First-principles data

SnGa2NiAg2La3 [Imm2]
functional: MACE-MPA-0 (machine-learned potential)
VRH shear modulus G: 25.01 GPa
polycrystalline Young's modulus (Hill): 65.51 GPa
highest Γ-point phonon frequency of the simulation cell: 168.6 cm-1
configurational energy (Amm2 ordering taken as zero): 1.073 meV/atom
Poisson's ratio from the Hill-averaged bulk and shear moduli: 0.309
longitudinal sound speed in the polycrystalline material: 3.490 km s⁻¹